Within PBEsol, cesium tetrabromomanganate(II) (space group I4/mmm, #139) (remark: not the ground state; without LO-TO splitting) is found to have a highest optical phonon frequency at Γ of 161 cm-1. Within PET-MAD-S 1.6 (machine-learned potential), Ca1 S4 W1 (space group I41/a, #88) (remark: without LO-TO splitting) is found to have a highest optical phonon frequency at Γ of 472 cm-1. Within MACE-MPA-0 (machine-learned potential), Zr4Ti2WBi (space group Amm2) (remark: without LO-TO splitting) is found to have a highest optical phonon frequency at Γ of 185 cm-1. Within MACE-MPA-0 (machine-learned potential), Al5 As3 N1 P1 (space group Imm2, #44) (remark: without LO-TO splitting) is found to have a highest optical phonon frequency at Γ of 442 cm-1. Within SevenNet-l3i5 (machine-learned potential), N3 O3 Y5 (space group Pmm2, #25) (remark: without LO-TO splitting) is found to have a highest optical phonon frequency at Γ of 695 cm-1. Within PBEsol+D3, Ag1 Ba1 P1 S4 (space group I-4, #82) (remark: doubtful: it relaxed to a cell whose proportions differ from the given one's by over 8%; without LO-TO splitting) is found to have a highest optical phonon frequency at Γ of 533 cm-1. Within PET-OMat-S (machine-learned potential), Cu2 Ga1 La1 (space group R-3m, #166) (remark: without LO-TO splitting) is found to have a highest optical phonon frequency at Γ of 208 cm-1. Within MACE-MPA-0 (machine-learned potential), In2 S4 Sn1 (space group Cmcm, #63) (remark: without LO-TO splitting) is found to have a highest optical phonon frequency at Γ of 282 cm-1. GeSiO4 (space group I41md) (-3% biaxial strain in the (001) plane) was studied in r2SCAN (remark: without LO-TO splitting), where its highest optical phonon frequency at Γ equals 980 cm-1. Br6 Tl2 W1 (space group Fm-3m, #225) was studied in HSE06 (remark: without LO-TO splitting), where its highest optical phonon frequency at Γ equals 307 cm-1. Within PET-OMat-S (machine-learned potential), Cr1 Fe2 Ru1 (space group P4mm, #99) (remark: not the ground state; without LO-TO splitting) is found to have a highest optical phonon frequency at Γ of 272 cm-1. Ge1 Pt1 Ta1 (space group Pnma, #62) was studied in PET-OMat-S (machine-learned potential) (remark: without LO-TO splitting), where its highest optical phonon frequency at Γ equals 274 cm-1. Br5 I1 K2 Mo1 (space group I4mm, #107) was studied in SevenNet-l3i5 (machine-learned potential) (remark: without LO-TO splitting), where its highest optical phonon frequency at Γ equals 220 cm-1. Within rVV10, C9H7As3 (space group P-1, #2) (at a pressure of 4 GPa) (remark: without LO-TO splitting) is found to have a highest optical phonon frequency at Γ of 3152 cm-1. Cu1 Sn6 Te2 (space group P-62m, #189) was studied in PET-MAD-S 1.6 (machine-learned potential) (remark: without LO-TO splitting), where its highest optical phonon frequency at Γ equals 165 cm-1. Within PBEsol, Au1 In1 Mn1 (space group I4mm, #107) (remark: without LO-TO splitting) is found to have a highest optical phonon frequency at Γ of 186 cm-1.